DFT results

Q: What does SevenNet-0+D3(BJ) (machine-learned potential) give for La3AuO6 (space group P2/m)?
A: The softest optical mode frequency at q = 0 (negative if unstable) is 54.60 1/cm.

Q: What does r2SCAN give for Sc2HfZr3Al6 (space group Imm2) (Imm2 order with 67% unlike pairs)?
A: The DOS within ~0.4 eV of EF is 0.693 states/eV per atom and the energy relative to the Imm2 ordering with 33% unlike pairs is -6.920 meV per atom.

Task: estimate the PET-OMAD-S (machine-learned potential) result for Hg2Sn2SeTe3 (space group I4/mmm).
Answer: isotropic shear modulus μ (Hill approximation) 17.30 GPa, modulus of elasticity (Hill average) 46.47 GPa, single-crystal elastic constant C11 99.80 GPa, single-crystal elastic constant C12 27.03 GPa, single-crystal elastic constant C13 30.00 GPa and single-crystal elastic constant C33 74.36 GPa

Task: estimate the HSE06 result for LiNa2PSe4 (space group I-4).
Answer: strong-absorption onset (α = 10 μm⁻¹) 4.109 eV, optical reflectance for 589 nm light 14.97 %, refractive index at 589 nm 2.262, optical extinction coefficient at a wavelength of 589 nm 0.000, refractive index at 193 nm 2.079 and optical extinction coefficient at a wavelength of 193 nm 1.391

Q: What does SevenNet-0 (machine-learned potential) give for RuYPO (space group P4/nmm) (+1% (001) biaxial strain)?
A: The E_strain is 2.912 meV per atom and the average in-plane stress (σxx + σyy)/2 (tensile > 0) is 2.945 GPa.

Task: estimate the PBEsol result for Au5Ag2 (space group R-3m).
Answer: incompressibility 159 GPa

Task: estimate the r2SCAN result for MgGeAs2 (magnesium germanium diarsenide) (space group I-42d).
Answer: CBM effective mass 0.10 m_e

Q: What does r²SCAN+rVV10 give for Ge3Sc2Se3Te3 (space group R3m) (+1.2% biaxial strain in the (0001) plane)?
A: The DOS within ~0.4 eV of EF is 0.221 states/eV per atom, the E_strain is 2.237 meV per atom and the average in-plane stress (σxx + σyy)/2 (tensile > 0) is 1.141 GPa.

Task: estimate the MACE-MPA-0 (machine-learned potential) result for CdCs2GeO4 (space group I-4).
Answer: incompressibility 44 GPa

Task: estimate the r2SCAN result for Fe7Ni (space group Pmmm) (-2.25% biaxial strain in the (001) plane).
Answer: longest Ni bond length in the first coordination shell 2.482 angstrom and strain component in the direction normal to (001) 1.768 %

Q: What does r²SCAN+rVV10 give for PbS (lead sulphide) (space group I4/mmm)?
A: The theoretical density is 7.558 g/cm3, the mean distance to the closest neighbouring atom is 2.970 angstrom, the a-axis lattice constant is 4.201 angstrom, the c-axis lattice parameter is 5.959 angstrom and the avg. NN distance at the S site (3 neighbors) is 2.970 angstrom.
Measurements on PbS (galena, Fm-3m) find a density of 7.57 g/cm³ (295.55 K, natural galena).

Task: estimate the PBEsol result for ZrSnPt2S8 (space group C2/m) (remark: doubtful).
Answer: directionally averaged hole effective mass (harmonic mean) 0.860 m_e